Simulation summary

L12 Ag3Au (Pm-3m) by PBEsol -> density of states N(E) averaged over approximately E_F ± 0.2 eV 0.307 states/eV per atom
Ag2Cd (Immm), (001) surface, 13.5 Å film by PBE -> ⟨d_NN⟩ 2.912 Å, film thickness measured between the outermost atomic centers 11.75 Å, smallest interatomic separation 2.884 Å
CSi3 (P-4m2), neutral C-on-Si antisite (next to 4 Si), 32-atom cell by PBEsol -> average nearest-neighbor outward relaxation at the defect site -0.312 Å, largest displacement of a host atom 0.317 Å
ordered Si₀.₅Ge₀.₅ (Iba2) by LDA -> density of states N(E) averaged over approximately E_F ± 0.2 eV 0.184 states/eV per atom
tetragonal rutile VO₂, (100)-oriented surface, 6.8 Å thick film by PBEsol -> surface energy per unit area 0.78 J m⁻²
InAlP2 (P-4m2), neutral P vacancy (next to 4 Al), 32-atom cell by LDA (remark: doubtful) -> calculated maximum gap around the Fermi energy 0.821 eV; vs measured: Al0.5In0.5P (alloy, F-43m): smallest direct gap 2.61 eV (film, 6e+17 carriers per cm³, p-type cladding layer in laser structure, photoreflectance)
Hf3ZrCN3 (Amm2) by PBE -> V/N 12.0 Å³ per atom
LiBiCl₆ (R-3), point defect Zn_Li, 1 of 4 replaced by PBE -> ΔE_sub 0.33 eV
BaLaAuSi₃ (Amm2), point defect As_Si (site 1 of 6), 1 of 12 replaced by LDA -> ΔE_sub -0.68 eV
PtSeTe (P3m1), (11-20) surface, 5.9 Å film by PBEsol -> vacuum work function 5.12 eV
tetragonal Cu₂CdGeSe₄, point defect Co_Cu, 1 of 8 replaced by PBE (remark: doubtful: the moment doesn't fit the electron count, so bands are partly filled on this k-mesh) -> total spin magnetic moment of the cell 2.322 μ_B, max. atomic spin moment m_s 1.801 μ_B
Cu3Au-type NiPt₃ by PBEsol -> spin polarization ratio near the Fermi energy -27.11 %, VRH shear modulus G 97.65 GPa, aggregate Young's modulus Y (VRH) 261.6 GPa, max. atomic spin moment m_s 0.643 μ_B
ordered Ga₀.₂₅Al₀.₇₅N (Cm) by PBEsol -> a 11.46 Å, cell parameter along the b axis 3.131 Å, c-axis lattice parameter 5.420 Å, density 4.007 g/cm3, ⟨d_NN⟩ 1.898 Å, angle β between the conventional lattice vectors a and c 118.2 degrees
ordered Sn₀.₅Ge₀.₄Si₀.₁ (Cm), point defect Ga_Sn (site 3 of 5), 1 of 15 replaced by PBE -> density of states N(E) averaged over approximately E_F ± 0.4 eV 0.103 states/eV per atom
ordered InAl₁.₅Ga₁.₅NAs₃ (C2) by PET-OMAD-S (machine-learned potential) -> V/N 20.6 Å³ per atom
fcc Cu, (111)-oriented surface, 4.1 Å thick film by PBEsol+D3(BJ) -> density of states N(E) averaged over approximately E_F ± 0.2 eV 0.354 states/eV per atom
ordered NbAs₀.₅P₀.₅ (Pc), (010)-oriented surface, 4.8 Å thick film by PBE -> calculated band gap 0.00 eV
B31 NiSi, (100)-oriented surface, 10.3 Å thick film by LDA -> density of states N(E) averaged over approximately E_F ± 0.2 eV 0.415 states/eV per atom
WTaTe₄ (P-6m2), point defect Fe_Ta, 1 of 4 replaced by MACE-MPA-0 (machine-learned potential) (remark: doubtful: it includes the strain energy of another functional's geometry) -> ΔE_sub 1.37 eV
Mg₁₆ScAl₁₂ (I-43m) by SCAN (remark: doubtful: it includes the strain energy of another functional's geometry) -> ΔE_f -0.08 eV per atom
ordered AlAs₀.₅P₀.₅ (P-4m2) by PBEsol -> calculated maximum gap around the Fermi energy 1.121 eV, calculated ε(lowest unoccupied) − ε(highest occupied) 1.121 eV
Mg₂TiSnO₆ (R3) by MACE-MPA-0 (machine-learned potential) -> V/N 11.2 Å³ per atom
La2Co3 (Cmce), (110) surface, 6.4 Å film by r²SCAN -> total magnetic moment per atom 0.50 μB per atom
KAg₂SbTe₄ (I-42m), (100)-oriented surface, 14.6 Å thick film by PBEsol -> ⟨d_NN⟩ 2.795 Å, film thickness measured between the outermost atomic centers 13.94 Å, smallest interatomic separation 2.657 Å
InAlAsSb (P3m1), neutral Sb-on-Al antisite, 36-atom cell, from the pure elements by LDA -> formation energy 1.42 eV
ordered Sc₀.₅Al₀.₅N (C2/m) by r²SCAN (remark: doubtful: it includes the strain energy of another functional's geometry) -> ΔE_f -1.68 eV per atom
ordered Sn₀.₂₅Si₀.₇₅C (P3m1), point defect Ga_Sn, ε_biaxial = +1.5%, strain plane (0001) in the ordered-cell basis, doping level 1/4 by PET-OMat-S+D3(BJ) (machine-learned potential) -> ΔE_sub -0.55 eV
KBiF₆ (P4₂/mcm) by PBE -> ΔE_f -2.20 eV per atom
ordered CoNiHf₀.₅Zr₀.₅Si₂ (C222) by SCAN (remark: doubtful: it includes the strain energy of another functional's geometry) -> Co₄HfZrSi₄–Ni₄HfZrSi₄ mixing energy (Cmmm endmembers as reference) 5.150 meV atom⁻¹
SnGe2Sb2Te6 (Cm), Cu substituting for Ge (site 1 of 2), 1 in 6 by rVV10 -> ΔE_sub 0.37 eV
In₂GaAsSb₂ (Imm2), (010)-oriented surface, 19.9 Å thick film by r²SCAN -> CBM depth below vacuum 4.51 eV
β-ThCl₄, point defect V_Cl⁰, 30-site supercell, μ_Cl at the Cl-rich limit by MACE-MPA-0 (machine-learned potential) -> formation energy 2.57 eV